Computed values

Formula	Case	Functional	Remark	Result
Si adatom on Si-terminated W5Si3-type W5Si3(100)	non-reconstructed surface, lowest-γ termination	DFT-PBEsol	the same calculation in r2SCAN missed its lab check on pure metals' adatoms; a lower path may exist	migration barrier (across [001]) 1.08 eV; activation energy of diffusion, formation plus migration (across [001], stoichiometric crystal at 300 °C) 1.64 eV
amorphous In-Ga-Zn oxide (In:Ga:Zn = 1:4:1)	O atom (bonded to 3 Ga; 2.69 Å from the defect) at an O vacancy holding one H (charge -1; as H on metal; the missing O was bonded to 1 In and 2 Ga; nearest metals Ga at 1.4 Å, In at 1.9 Å, Ga at 2.1 Å, In at 3.4 Å and Ga at 3.5 Å)	LAK on r²SCAN geometries	such values missed their lab check; a learned potential made the glass; metals trap two of the electrons, and in HSE06 such forms are almost never as stable as charge +1	quadrupole coupling C_Q of ¹⁷O 4.97 MHz
amorphous phase of InGaZnO4 (3 K/ps quench)	O atom (bonded to 1 In and 2 Ga; 2.59 Å from the defect) at an O vacancy holding one H (charge -1; as H on metal; the missing O was bonded to 2 Ga and 2 Zn; nearest metals Zn at 1.3 Å, Zn at 1.6 Å, Ga at 2.3 Å, In at 2.8 Å and Ga at 3.2 Å)	LAK on r²SCAN geometries	such values missed their lab check; a learned potential made the glass; it may ionize in a larger cell; metals trap two of the electrons, and in HSE06 such forms are almost never as stable as charge +1	quadrupole coupling C_Q of ¹⁷O 4.58 MHz
Ti + Rb system (two neutral atoms in free space)	energy: CM frame, scattering: classical, potential: repulsive part, state: lowest found	scalar-relativistic PBE0	not checked against measurements	momentum-transfer cross section (at 100 eV) 4.22 Å²; momentum-transfer cross section (at 300 eV) 2.51 Å²; momentum-transfer cross section (at 1000 eV) 1.27 Å²; momentum-transfer cross section (at 3000 eV) 0.616 Å²
LaF3 surface with (0001) orientation	ligand transfer F* + SiCl4 → Cl* + SiFCl3, which hands Cl to a top La atom (originally bonded to 9 F), 1.33 nm² supercell	transition-state theory on ωB97M-V//r²SCAN+rVV10	r2SCAN+rVV10 missed its lab check on barriers; other bonds change too	log10 of the rate of crossing the barrier in s⁻¹ (from the gas at 1 Torr, per free site, 150 °C) 4.0; log10 of the rate of crossing the barrier in s⁻¹ (from the gas at 1 Torr, per free site, 250 °C) 3.5; log10 of the rate of crossing the barrier in s⁻¹ (from the gas at 1 Torr, per free site, 350 °C) 3.2; log10 of the rate constant of crossing the barrier in s⁻¹ (from the adsorbed state, 150 °C) 8.2; log10 of the rate constant of crossing the barrier in s⁻¹ (from the adsorbed state, 250 °C) 9.1; log10 of the rate constant of crossing the barrier in s⁻¹ (from the adsorbed state, 350 °C) 9.7
bare Cu(111)	Cl atom (bonded to Mo, and to Cu of the surface; one of 2 alike) of intact adsorbed MoCl5, coverage 1.14 per nm²	RPBE ΔSCF on r²SCAN+rVV10 geometries	not checked against measurements; may include a change of magnetic state	core-level Cl 2p3/2 binding-energy shift (relative to Cl bonded to H in gaseous HCl, after adding the adsorbate-free surface's work function) -4.41 eV
amorphous multicomponent oxide with In, Ga and Zn cations in a mole ratio of 1:2:1	Zn atom (bonded to 4 O; 3.92 Å from the defect) at an O vacancy (charge 0; the missing O was bonded to 1 In, 2 Ga and 1 Zn; nearest metals In at 1.4 Å, Ga at 1.8 Å, Zn at 2.5 Å, Ga at 2.5 Å and Ga at 3.5 Å)	HSE06 on r²SCAN geometries	such values missed their lab check; a learned potential made the glass	quadrupole coupling C_Q of ⁶⁷Zn -10.5 MHz
dissociation of Al(N(CH3)2)3F* into Al(N(CH3)2)2F* and N(CH3)2* on Al/Rh-terminated RhAl(110)	-	rev-vdW-DF2	this method puts whole depositions too far uphill	reaction energy (each species adsorbed separately) -0.47 eV
bixbyite In2O3	O_{i}–Hf_{In} pair, charge -1, on the In site with 6 O at 2.13 to 2.23 Å, atom: Hf with 7 O at 2.02 to 2.34 Å, part of the defect	DFT (r2SCAN)	-	Bader charge of Hf (ground state) 2.63 e
conversion of [Ge(OH)6]²⁻ and C2H4O2 to [Ge(C2H3O2)(OH)5]²⁻ and H2O in the aqueous phase	ligand, in any protonation state: acetate	ωB97M-V/SMD//B3LYP-D4 with no outer waters	not checked against measurements, and ωB97M-V/SMD's mean absolute error on binding constants is 8.1 log units	log10 of the equilibrium constant at 25 °C 6.9; standard Gibbs energy of reaction at 25 °C -39.4 kJ/mol
Br + Cs system (two neutral atoms in free space)	zero of energy at infinitely separated atoms, lowest electronic state obtained	scalar-relativistic Hartree-Fock	not checked against measurements	interaction energy (0.3 Å apart) 11157.4 eV; interaction energy (0.35 Å apart) 7620.8 eV; interaction energy (0.4 Å apart) 5256.4 eV; interaction energy (0.45 Å apart) 3729.1 eV; interaction energy (0.5 Å apart) 2742.3 eV; interaction energy (0.6 Å apart) 1594.4 eV
unsupported (010) nanosheet comprising 6 cationic layers of m-Hf0.5Zr0.5O2 (P21/c)	alternating Hf/Zr layers, coverage of 2 HF per 27 Å² surface cell on each side	r²SCAN+rVV10	not checked against measurements	mean bond length of OH bound to 2 cations (at the surface) 2.11 Å; mean Bader charge of OH bound to 2 cations (at the surface) -0.64 e
InAs (F-43m) with O on 3.12% of the As sites (5.6×10²⁰ cm⁻³)	periodic array of neutral dopants, at the undoped r2SCAN+rVV10 lattice, site symmetry -43m	DFT (r2SCAN)	not checked against measurements	mean nearest-neighbor distance of O 2.317 Å; displacement of O from the lattice site 0.00 Å; mean nearest-neighbor distance of the replaced atom in the undoped host 2.634 Å
the reaction MoO2F2(g) + 6 HCOOH(g) → Mo(s) + 6 CO2(g) + 3 H2(g) + 2 H2O(g) + 2 HF(g)	-	rev-vdW-DF2	this method missed its lab check, putting depositions too far uphill	electronic reaction energy 0.52 eV; reaction free energy with each gas at 1 bar (200 °C) -3.42 eV; reaction free energy with each gas at 1 bar (300 °C) -4.11 eV; reaction free energy with each gas at 1 bar (400 °C) -4.81 eV
gas-phase dissociative electron attachment e⁻ + AlMe(NH3) → Al(NH3)⁻ (as loosely held pieces) + CH3	-	r²SCAN-D4//ωB97X-D3(BJ)	not checked against measurements	thermochemical threshold energy at 0 K 2.48 eV
α-cristobalite SiO2(101) at a single-silanol coverage of 4.9 groups/nm²	etch step (*O)3SiH + HF(g) + H2O(g) → (*O)3SiF + H2(g) + H2O(g) (HF replacing H, with H2O as the proton's relay), cell area 1.63 nm²	transition-state theory on HSE06-D3(BJ)//r²SCAN+rVV10	r2SCAN+rVV10 missed its lab check on barriers	log10 of the rate constant of crossing the barrier in s⁻¹ (from the adsorbed state, 25 °C) -12.1; log10 of the rate constant of crossing the barrier in s⁻¹ (from the adsorbed state, 250 °C) -2.0; log10 of the rate constant of crossing the barrier in s⁻¹ (from the adsorbed state, 600 °C) 3.2
parallel bilayer of ZrS2 on H-MoTe2 in AbA CaB stacking	stacking notation starts at the bottom, capitals mark anions, common in-plane lattice imposed on the layers	optB86b-vdW	not checked against measurements; rough, as the gap is nearly or fully closed	electrostatic potential step (vacuum above minus below) -430.1 mV; interlayer shear mode of rigid layers 10.8 cm-1; interlayer breathing mode of rigid layers 32.1 cm-1
H interstitial near the SiO2–Si(110) interface	on the a-SiO2 side, 5.2 Å from interface 2, bonds: 1 O at charge +1, 1 Si at charge -1	DFT (r2SCAN)	one site in one model; shallow levels aren't counted; its depth differs with its charge	stable charge across the gap of Si 1 e
substrate-free ZrO2 film 8 cation layers thick, cut parallel to the (112) plane of the tetragonal P42/nmc crystal	1 adsorbed H2O per face per 37 Å² surface unit cell, indices based on a 3.6 × 3.6 × 5.2 Å unit cell	one-shot HSE06 on r²SCAN+rVV10 orbitals and geometries	not checked against measurements; it may have no barrier to the lower form; only metastable	energy relative to the bulk monoclinic (P21/c) phase and free H2O at 0 K 266.8 meV per cation
amorphous multicomponent oxide with In, Ga and Zn cations in a mole ratio of 4:2:3	In atom (neighbours O at 2.12, 2.22, 2.23, 2.24 and 2.60 Å; H at 1.87 Å; nearest metal Zn at 3.36 Å; 1.87 Å from the defect) at interstitial H (charge -1; as H on metal; nearest metals In at 1.9 Å, In at 1.9 Å, Zn at 3.5 Å, Zn at 3.5 Å and In at 3.6 Å)	DFT (r2SCAN)	not checked against measurements; a learned potential made the glass; usually not the lowest form at this charge; includes a lasting rearrangement of the glass; without the cell's charged background, about 0.2 eV higher per unit of positive charge; with the core hole its sign may differ	initial-state In 1s binding-energy shift (relative to its element's mean in the defect-free film) 0.49 eV; initial-state In 1s binding-energy shift (relative to the same atom without the defect) 0.26 eV
NH-decorated oxygen vacancy close to the a-SiO2/a-InGaZnO4 interface in model 2	6.6 Å from interface 1 on the amorphous InGaZnO4 side	hybrid DFT (HSE06)	one site in one model; a nearby site is lower; a lower state of another sort isn't counted; a lower structure may be missing; the passivant doesn't stay bonded at the defect; not checked against measurements	binding energy (positive if bound) relative to a free NH radical (charge +2 before and after) 2.65 eV; binding energy (positive if bound) relative to a free NH radical (Fermi level at the VBM of amorphous InGaZnO4) 2.65 eV; binding energy (positive if bound) relative to a free NH radical (Fermi level at mid-gap of amorphous InGaZnO4) 3.80 eV
interstitial O in amorphous In-Ga-Zn oxide (In:Ga:Zn = 4:1:1)	at a site where it rests at charge 0 as a peroxide ion, with O bonded to Zn at 2.01 Å, In at 2.21 Å, In at 2.65 Å, and O bonded to In at 2.20 Å, In at 2.26 Å	HSE06 (relaxed in HSE06)	a learned potential made the glass; not checked against measurements, and a related check on crystals missed; one site in one model; includes a lasting rearrangement of the glass	transition level below conduction band (0/-1) -0.09 eV; transition level below conduction band (-1/-2) 0.80 eV; transition level above valence band (0/-2) 1.99 eV; transition level above valence band (0/-1) 2.43 eV; transition level above valence band (-1/-2) 1.55 eV
bare monoclinic HfO2(-111) substrate	ordered monolayer of the carboxylic acid C9H18O2 (R-COOH → RCOO* + H*, R = octyl, H* on a surface anion), packing density 4.58 molecules/nm², 2 per supercell	rev-vdW-DF2	not checked against measurements	reaction energy per molecule (from the uncoated surface and the gas, negative if favourable) -2.62 eV; reaction energy per area (from the uncoated surface and the gas, negative if favourable) -12.0 eV/nm²
beta-SiC	point defect C_{i}, 3C polytype, charge 0, spin 1, about D2d symmetry, nucleus: Si with 4 C at 1.88 to 1.90 Å, 3.46 Å from the atom with the most spin, mean of 8 alike	hybrid DFT (HSE06)	-	net spin on the atom (in its Voronoi cell) 0.001 electrons